According to scalar-relativistic ωB97M-V, a single gas-phase pair of neutral Ag and Hg atoms (vs. Ecm, classical scattering on the repulsive part of V(r), lowest state found) (remark: not checked against measurements) has a diffusion cross-section Q⁽¹⁾ at E = 100 eV of 5.79 Å², a diffusion cross-section Q⁽¹⁾ at E = 300 eV of 3.75 Å², a diffusion cross-section Q⁽¹⁾ at E = 1000 eV of 2.15 Å² and a diffusion cross-section Q⁽¹⁾ at E = 3000 eV of 1.21 Å².